Simulation summary

wurtzite Al0.75Sc0.25N with Ga on 8.33% of the cation sites, (0001) film at +3% biaxial strain, one quasi-random Al32Sc12Ga4N48 cell, single domain by DFT (r2SCAN) (remark: not checked against measurements) -> piezoelectric constant e33 2.95 C/m², piezoelectric constant e31 -0.55 C/m², piezoelectric constant e15 -0.08 C/m², piezoelectric constant e31,f of a clamped film -2.42 C/m²
glassy Al2SiO5, one He atom, bottleneck of one cell, ring = 3 Al + 2 Si + 5 O, d(bottleneck center–nearest atom) = 1.78 Å in the unperturbed host, guest–host d_min = 2.06 Å for He···O by r²SCAN+rVV10 (remark: not checked against measurements; a learned potential made the glass) -> barrier to permeation (highest point of the easiest path through the glass, relative to the free gas) 1.07 eV, zero-point correction to the barrier to permeation 0.08 eV
quartz (SiO2) (space group P3221), As-O pair (As_Si–O_i), defect charge 0, electron spin 1/2, point symmetry ~C1 by r²SCAN on HSE06 geometries -> net spin on all the As atoms -0.02 electrons, net spin on all the O atoms 1.02 electrons, net spin on all the Si atoms 0.00 electrons
O at an interstitial site in amorphous In-Ga-Zn oxide (In:Ga:Zn = 1:3:2 at. ratio), site where the defect of charge 0 relaxes into a peroxide species, one O with Ga and Zn neighbors at 1.87 and 2.07 Å, its partner with In neighbors at 2.19 and 2.25 Å by HISS (remark: a learned potential made the glass; not checked against measurements, and a related check on crystals missed; one site in one model) -> transition level below conduction band (0/-2) 1.56 eV, transition level above valence band (0/-2) 2.12 eV
CaPt5 (space group P6/mmm), (11-20)-oriented single crystal, current in the (11-20) plane at 90° to [0001], completely diffuse boundary scattering at the surfaces by r²SCAN + a Boltzmann size-effect model (remark: not checked against measurements; its bulk resistivity comes from a calculation that missed its lab check) -> square-wire resistivity at 295 K (5 nm wide) 46.5 μΩ cm, square-wire resistivity at 295 K (10 nm wide) 33.2 μΩ cm, square-wire resistivity at 295 K (20 nm wide) 26.6 μΩ cm
HfO2, O primary knock-on atom (PKA), monoclinic baddeleyite structure, axes a < b < c, β = 99°, bonded to 4 Hf, 192-atom cell at 0 K, kicked along [-1 0.34 0.28], 20° from pointing at a bonded neighbour, on a line that passes 0.7 Å from the Hf atom 2.0 Å ahead by r²SCAN molecular dynamics (remark: the pseudopotentials are a few % off in the closest collision) -> farthest excursion of the struck atom (after a recoil of 27.1 eV) 1.80 Å, farthest excursion of the struck atom (after a recoil of 29.7 eV) 3.48 Å
P42/nmc HfO2 containing 6.25 cation% Gd, 3.12 cation% Ti and compensating vacancies on 1.56% of O sites, 0 GPa, Hf29Gd2TiO63 quasirandom supercell, single configuration by r²SCAN+rVV10 -> volume per cation site 33.20 Å³
wurtzite AlN with Lu on 33.3% of the cation sites, (0001) film at -3% biaxial strain, one quasi-random Al32Lu16N48 cell, uniform polarization reversal through the layered hexagonal structure by r²SCAN+rVV10 (remark: not checked against measurements) -> switching barrier 531.3 meV per formula unit, energy of the reversed state relative to the start, with the dopants left in place 3.5 meV per formula unit, spontaneous polarization (half the charge switched along c) 126.2 μC/cm²